DFT results

At the SevenNet-0 (machine-learned potential) level, Mo2Ti3Si2C7 in R3m (under biaxial strain of -2.25% in the (0001) plane, other dimensions fixed) shows an energy relative to the unstrained cell of 15.36 meV/atom and a mean in-plane stress, positive in tension of -9.318 GPa. According to rVV10, ZnN6 in P21/c (+1% biaxial strain in the (001) plane) has an energy relative to the unstrained cell of 0.377 meV/atom and a mean in-plane stress, positive in tension of 0.405 GPa. According to SevenNet-l3i5 (machine-learned potential), cesium hexafluoroaurate(V) in R-3 (under biaxial strain of -2% in the (10-10) plane) has an energy relative to the unstrained cell of 1.226 meV/atom and a mean in-plane stress, positive in tension of -0.512 GPa. According to DFT-PBEsol, BeTe in F-43m (+1% uniaxial strain along [001], other dimensions held) has an energy relative to the unstrained cell of 0.653 meV/atom and a uniaxial stress, positive in tension of 0.987 GPa. At the MACE-MPA-0 (machine-learned potential) level, ScAl2N3 in P-6m2 (+1.5% uniaxial strain along [1-100]) shows an energy relative to the unstrained cell of 1.321 meV/atom and a uniaxial stress, positive in tension of 2.556 GPa. At the AM05 level, SnSi2 in I41/amd (under biaxial strain of +0.8% in the (110) plane) shows an energy relative to the unstrained cell of 1.143 meV/atom and a mean in-plane stress, positive in tension of 0.944 GPa. According to PET-OMat-S (machine-learned potential), RuZr2Si2 in Immm (ε_[001] = +1%, uniaxial) has an energy relative to the unstrained cell of 1.319 meV/atom and a uniaxial stress, positive in tension of 2.498 GPa. At the DFT (r2SCAN) level, Li2AgPS4 in I-42m (under +6.75% shear between [100] and [001]) shows an energy relative to the unstrained cell of 5.481 meV/atom and a shear stress of 1.317 GPa. According to MACE-MPA-0 (machine-learned potential), η-Sn4Au in Ccce (ε_[100] = +1.5%, uniaxial) has an energy relative to the unstrained cell of 0.660 meV/atom and a uniaxial stress, positive in tension of 0.539 GPa. At the PET-MAD-S 1.6+D3(BJ) (machine-learned potential) level, ordered RbCl0.25Br0.75 in Pm-3m (ε_[110] = -2.4%, uniaxial) shows an energy relative to the unstrained cell of 1.034 meV/atom and a uniaxial stress, positive in tension of -0.345 GPa. According to hybrid DFT (HSE06), Pd3ScMg2 in P4/mmm (ε_[110] = -1.5%, uniaxial) (remark: doubtful) has an energy relative to the unstrained cell of 2.064 meV/atom. According to DFT-PBEsol, NaCl-type strontium monoxide (under +2.4% shear between [001] and [110]) has an energy relative to the unstrained cell of 1.646 meV/atom and a shear stress of 1.304 GPa. According to DFT-PBEsol, Cu3Ir2Pt in P-6m2 (under biaxial strain of +2.25% in the (0001) plane) (remark: doubtful) has an energy relative to the unstrained cell of 20.02 meV/atom. According to DFT (r2SCAN), GaMg2PN4 in Pmn21 (under biaxial strain of +1.6% in the (001) plane, other dimensions fixed) has an energy relative to the unstrained cell of 7.068 meV/atom and a mean in-plane stress, positive in tension of 6.208 GPa. According to PET-OMat-S (machine-learned potential), InAgMg2Se4 in I-42m (under biaxial strain of +1.5% in the (100) plane, other dimensions fixed) has an energy relative to the unstrained cell of 3.496 meV/atom and a mean in-plane stress, positive in tension of 1.300 GPa. According to SevenNet-0 (machine-learned potential), AlFeMnW in F-43m (under biaxial strain of +2% in the (001) plane, other dimensions fixed) has an energy relative to the unstrained cell of 15.43 meV/atom and a mean in-plane stress, positive in tension of 9.298 GPa.